Computed values

compound & symmetry & method & onset energy of strong light absorption (abs. coeff. 10/μm) [eV] & 589 nm reflectivity [%] & refractive index at a wavelength of 589 nm & 589 nm extinction coefficient & refractive index at a wavelength of 193 nm & 193 nm extinction coefficient \\
\hline
rhombohedral Sr₈SnPbO₁₂ & R-3 & GGA-PBEsol & 3.242 & 13.92 & 2.190 & 0.000 & 2.266 & 0.807 \\
tetragonal Na₂LiPSe₄ & I-4 & TASK & 4.267 & 12.70 & 2.107 & 0.000 & 1.627 & 1.154 \\